Computed values

DFT-r2SCAN gives a (110) surface slab of TaNbCrRu (about 11 Å thick, with Mn for the outermost Cr) a vacuum work function of 4.59 eV.

DFT-PBEsol predicts that a (001) surface slab of TbScGe (about 8 Å thick, with Lu for the outermost Tb) has a vacuum work function of 2.79 eV.

DFT (LDA) gives the (010) face of TiSi (space group Cmmm) (10.3 Å film) a vacuum work function of 3.89 eV.

DFT-r2SCAN predicts that the (110) surface of SrPtIn4 (space group Cmcm) (13.2 Å film) has a vacuum work function of 3.53 eV.

DFT-PBEsol gives the (110) face of Ti₂NiAu (space group P4mm) (11.1 Å film) a vacuum work function of 4.48 eV.

SG4 gives the (112̄0) face of ordered In₀.₅Ga₀.₅As (space group R3̄m) (9.6 Å film) a vacuum work function of 4.53 eV.

DFT-PBEsol predicts that the (110) surface of Nb5CrMn4 (space group P4/mmm) (8.6 Å film) has a vacuum work function of 4.57 eV.

DFT-r2SCAN predicts that the (110) face of Ba₃O₂ (space group I4₁md) (10.9 Å film) has a vacuum work function of 2.02 eV.

DFT (LDA) predicts that a freestanding sheet of BiIn₃Te₆ (space group P2₁/m) (2 layers) has a vacuum work function of 4.68 eV.

DFT-PBEsol gives the (101̄0) face of Ca₆NiAs₂ (space group P6̄2m) (13.6 Å film) a vacuum work function of 2.53 eV.

DFT-HSE06 predicts that a (112̄0) surface slab of BaGeAs (about 9 Å thick, with P for the outermost As) has a vacuum work function of 3.10 eV.

HSE12 gives the (10-10) surface of Sr6ZnBi2 (space group P-62m) (22.9 Å film) a vacuum work function of 2.53 eV.